First-principles data

We ran HSE06 ΔSCF on r²SCAN+rVV10 geometries on a Cl atom (in Cl2MoO; bonded to Mo; accepting an H bond from O) of the adsorbed product of the step O-MoOCl3* + H → O-MoOCl2* + HCl (earlier: MoOCl4 binds at O-H and loses Cl as HCl) on SiO2(101) (α-cristobalite, single SiOH: 4.9 nm⁻²) (surface concentration Γ = 0.61 nm⁻²) (remark: its lab check passed, but had no case like this; the product may have lower forms) and found that its chlorine 2p3/2 ionisation energy referred to the adsorbate-free surface's vacuum level after calibration against a single measured line is 204.74 eV. When a Cl atom (bonded to 2 Ti of the surface) of reacted HCl (split into Cl (on Ti) and H (on Si and Ti)) on bare C54-TiSi2(001) (coverage 0.64 per nm²) is calculated with r²SCAN ΔSCF on r²SCAN+rVV10 geometries (remark: its lab check passed, but had no case like this; the thin slab distorts; the surface is metastable, as it has a lower form; includes a rearrangement of the slab; other products may be lower), the binding energy Eb of the chlorine 2p3/2 level with respect to the Fermi energy after calibration to one experimental line is 198.75 eV. When a Cl atom (bonded to W, and to 2 Ru of the surface; one of 2 alike) of intact adsorbed WCl5 on clean Ru(0001) (surface concentration Γ = 0.99 nm⁻²) is calculated with PBEsol ΔSCF on r²SCAN+rVV10 geometries (remark: its lab check passed, but had no case like this; at best metastable, as a reacted form is lower), the binding energy Eb of the chlorine 2p3/2 level with respect to the Fermi energy after calibration to one experimental line is 199.07 eV. We ran r²SCAN ΔSCF on r²SCAN+rVV10 geometries on a Cl atom (no bond to the surface; accepting 3 H bonds from O) of reacted SiMeCl3 (split into CH3Cl2Si (on O) and Cl (with no bond to the surface)) on amorphous Al2O3 with 7.2 OH groups/nm² (surface concentration Γ = 0.90 nm⁻²) (remark: its lab check passed, but had no case like this; one small patch, and a learned potential made the glass; the surface is metastable, as it has a lower form; other products may be lower) and found that its chlorine 2p3/2 ionisation energy referred to the adsorbate-free surface's vacuum level after calibration against a single measured line is 203.11 eV. We ran r²SCAN ΔSCF on r²SCAN+rVV10 geometries on a Cl atom (bonded to Hf, and to 2 Zr of the surface) of intact adsorbed HfCl4 on bare monoclinic ZrO2(-111) (coverage 0.75 per nm²) (remark: its lab check passed, but had no case like this; partly dissociated, with a bond stretched by over 18%) and found that its chlorine 2p3/2 ionisation energy referred to the adsorbate-free surface's vacuum level after calibration against a single measured line is 203.63 eV. We ran PBEsol ΔSCF on r²SCAN+rVV10 geometries on a Cl atom (bonded to Si; one of 3 alike) of intact adsorbed SiCl4 on O-covered Ir(111) (0.25 ML, fcc sites, 2×2) (surface concentration Γ = 0.98 nm⁻²) (remark: its lab check passed, but had no case like this; at best metastable, as a reacted form is lower) and found that its binding energy Eb of the chlorine 2p3/2 level with respect to the Fermi energy after calibration to one experimental line is 200.02 eV. When a Cl atom (bonded to Zr) of intact adsorbed ZrCl4 on NiSi(010) (clean surface, Pnma indexing, b = shortest axis) (surface concentration Γ = 0.89 nm⁻²) is calculated with RPBE ΔSCF on r²SCAN+rVV10 geometries (remark: its lab check passed, but had no case like this; the thin slab distorts; the surface is metastable, as it has a lower form; a bond of the surface opens), the binding energy Eb of the chlorine 2p3/2 level with respect to the Fermi energy after calibration to one experimental line is 198.20 eV. When a Cl atom (bonded to 3 W of the surface) of adsorbed atomic Cl on clean W(110) (surface concentration Γ = 0.88 nm⁻²) is calculated with PBEsol ΔSCF on r²SCAN+rVV10 geometries (remark: its lab check passed, but had no case like this), the binding energy Eb of the chlorine 2p3/2 level with respect to the Fermi energy after calibration to one experimental line is 199.66 eV. We ran PBEsol ΔSCF on r²SCAN+rVV10 geometries on a Cl atom (bonded to 2 Zn of the surface) of reacted MoO2Cl2 (split into ClMoO2 (on Ga and O) and Cl (on Zn)) on clean amorphous InGaZnO4 surface (surface concentration Γ = 0.86 nm⁻²) (remark: its lab check passed, but had no case like this; one small patch, and a learned potential made the glass; other products may be lower) and found that its chlorine 2p3/2 ionisation energy referred to the adsorbate-free surface's vacuum level after calibration against a single measured line is 204.62 eV. When a Cl atom (in Cl3Ti; bonded to Ti) of the adsorbed product of the step TiCl4 → TiCl3* + Cl* on clean Rh(111) (surface concentration Γ = 1.01 nm⁻²) is calculated with PBEsol ΔSCF on r²SCAN+rVV10 geometries (remark: its lab check passed, but had no case like this; the product may have lower forms), the binding energy Eb of the chlorine 2p3/2 level with respect to the Fermi energy after calibration to one experimental line is 197.99 eV. When a Cl atom (bonded to Al of the surface) of reacted AlMe2Cl (split into C2H6Al (on Al and F) and Cl (on Al)) on AlN(0001), with three F for every four top Al atoms (coverage 1.00 per nm²) is calculated with PBEsol ΔSCF on r²SCAN+rVV10 geometries (remark: its lab check passed, but had no case like this; the slab has an unscreened polarization field; the slab's own field lowers the top's lines by roughly 0.55 eV against the substrate's; other products may be lower), the chlorine 2p3/2 ionisation energy referred to the adsorbate-free surface's vacuum level after calibration against a single measured line is 204.66 eV. We ran r²SCAN ΔSCF on r²SCAN+rVV10 geometries on a Cl atom (bonded to Hf of the surface; accepting an H bond from O) of reacted SiMe3Cl (split into C3H9Si (on O) and Cl (on Hf)) on monoclinic HfO2(001) hydroxylated to 7.6 bridged OH groups/nm² (surface concentration Γ = 0.95 nm⁻²) (remark: its lab check passed, but had no case like this; other products may be lower) and found that its chlorine 2p3/2 ionisation energy referred to the adsorbate-free surface's vacuum level after calibration against a single measured line is 202.82 eV.